Computed values

orthorhombic Nb3W3Mo3Mn2Fe in Imm2, #44 | r2SCAN (remark: doubtful) | mean distance from Fe to its 8 nearest neighbours: 2.705 Å
tetragonal EuZn2GaSi in I4mm, #107 | HSE06 | net magnetic moment: 1.41 μB/atom